Hg2MgSTe2 (space group Imm2, orthorhombic) by GGA-PBEsol → density 6.471 g/cm³, mean distance to the nearest neighbour 2.659 Å, lattice constant a 4.466 Å, lattice constant b 4.476 Å, lattice constant c 18.30 Å, mean distance from the Mg site to its 4 nearest neighbours 2.633 Å